DFT results

the reaction Rh(acac)(cod)(g) + 1/18 (CH3)3CNH2(g) → Rh(s) + 25/18 CH3CCH(g) + CH2CO(g) + 3 C2H4(g) + 1/18 HCN(g) + CO(g) (acac: acetylacetonate, cod: 1,5-cyclooctadiene) was studied in CCSD(T) with measured sublimation enthalpies, where its reaction enthalpy at 298 K equals 5.64 eV. Within ωB97M-V with measured sublimation enthalpies, the reaction 3 MoO2Br2(g) + 4 H2(g) → Mo(s) + 2 MoOBr3(g) + 4 H2O(g) (remark: this method missed its lab check) is found to have a reaction enthalpy at 298 K of -1.96 eV. the reaction 2 Ru(dmbd)(CO)3(g) + 3/2 Si2H6(g) → Ru2Si3(s) + 6 C2H2(g) + 6 CO(g) + 17/2 H2(g) (dmbd: 2,3-dimethylbutadiene) was studied in ωB97M(2) with measured sublimation enthalpies and rev-vdW-DF2's formation energy of the solid (remark: the same calculation in ωB97M-V missed its lab check), where its reaction enthalpy at 298 K equals 14.46 eV. Within ωB97M-V with measured sublimation enthalpies and rev-vdW-DF2's formation energy of the solid, the reaction Co(CH2CHCH2)(CO)3(g) + Si2H6(g) → CoSi2(s) + CH3CHCH2(g) + 3 CO(g) + 5/2 H2(g) (remark: this method missed its lab check) is found to have a reaction enthalpy at 298 K of -2.34 eV.